DFT results

indium gallium zinc oxide in R3m, Ag incorporated on the In sublattice, ordered model, q = 0, 2 unpaired e⁻, defect density 1e20 cm⁻³, orientational average
functional: PBEsol (partly with r2SCAN force constants) + T-matrix and Boltzmann transport
remark: the same calculation in r2SCAN missed its lab check; leaves out scattering by the defect's spin or reorientation; the change in the bonds probably reaches beyond the atoms calculated; the real, disordered material conducts heat much less well
lattice thermal conductivity κL at 200 K: 36.9 W m⁻¹ K⁻¹
lattice thermal conductivity κL at 400 K: 15.3 W m⁻¹ K⁻¹
lattice thermal conductivity κL at 600 K: 9.73 W m⁻¹ K⁻¹

zinc-blende GeSi in F-43m, Rh incorporated on the Si sublattice, ordered host, 1×10²⁰ defects per cm³ in charge state 0, spin 2S = 1
functional: r2SCAN + T-matrix and Boltzmann transport
remark: this method missed its lab check; leaves out scattering by the defect's spin or reorientation; rough, as its electronic state depends on the k-points; the real, disordered material conducts heat much less well
lattice thermal conductivity κL at 200 K: 35.3 W m⁻¹ K⁻¹
lattice thermal conductivity κL at 400 K: 23.6 W m⁻¹ K⁻¹
lattice thermal conductivity κL at 600 K: 18.9 W m⁻¹ K⁻¹

zinc-blende InP in F-43m, interstitial C, charge +2, no free-carrier scattering, 1e20 defects/cm³
functional: r2SCAN + T-matrix and Boltzmann transport
remark: this method missed its lab check on dopants that give free carriers; the defect's scattering is probably a little low
lattice thermal conductivity κL at 200 K: 19.3 W m⁻¹ K⁻¹
lattice thermal conductivity κL at 400 K: 12.0 W m⁻¹ K⁻¹
lattice thermal conductivity κL at 600 K: 8.84 W m⁻¹ K⁻¹

3C-silicon carbide in F-43m, Cu incorporated on the Si sublattice, charge state -1, 2 unpaired electrons, free-carrier scattering neglected, defect concentration 1 × 10²⁰ cm⁻³
functional: PBEsol (partly with r2SCAN force constants) + T-matrix and Boltzmann transport
remark: the same calculation in r2SCAN missed its lab check on dopants that give free carriers; the defect's scattering is probably a little low; leaves out scattering by the defect's spin or reorientation; may not be converged in the phonon mesh; rough, as its electronic state depends on the k-points; sensitive to a small gap between the defect's levels
lattice thermal conductivity κL at 200 K: 118 W m⁻¹ K⁻¹
lattice thermal conductivity κL at 400 K: 93.8 W m⁻¹ K⁻¹
lattice thermal conductivity κL at 600 K: 74.9 W m⁻¹ K⁻¹

beta-gallia in C2/m, Mn incorporated on the Ga sublattice, oct. Ga site, uncharged, 4 unpaired e⁻, defect conc. 1E20/cm³, direction-averaged
functional: PBEsol (partly with r2SCAN force constants) + T-matrix and Boltzmann transport
remark: the same calculation in r2SCAN missed its lab check; leaves out scattering by the defect's spin or reorientation
lattice thermal conductivity κL at 200 K: 26.4 W m⁻¹ K⁻¹
lattice thermal conductivity κL at 400 K: 11.8 W m⁻¹ K⁻¹
lattice thermal conductivity κL at 600 K: 7.66 W m⁻¹ K⁻¹